Computed values

According to HSE06, a CaRuAsF(100) slab in P4/nmm (6.0-Å-thick slab) has a work function Φ of 3.89 eV.
According to PBEsol, a Sr₂Rh₃Sb₄(001) slab in Fmmm (13.3-Å-thick slab) has a work function Φ of 3.66 eV.
At the r²SCAN level, an Au₅Ag₂In₃(001) slab in C2/c (10.3-Å-thick slab) shows a work function Φ of 4.50 eV.
According to HISS, a La₄SnSe₃(100) slab in I4/mmm (6.1-Å-thick slab) has a work function Φ of 2.88 eV.
According to r²SCAN, an Ag₂Cu₇Al₃(010) slab in Imm2 (16.6-Å-thick slab) has a work function Φ of 4.49 eV.
According to HSE06, a Ni₂Cu₁₃(001) slab in P-1 (13.9-Å-thick slab) has a work function Φ of 4.35 eV.
At the LDA level, a Ta₃NbV(100) slab in C2/m (6.6-Å-thick slab) shows a work function Φ of 3.64 eV.
According to HSE06, Sb replacing Te (Sb_Te) in a sheet of ordered HfS₁.₅Te₀.₅ (substitution level 1/6) has a work function Φ of 5.19 eV.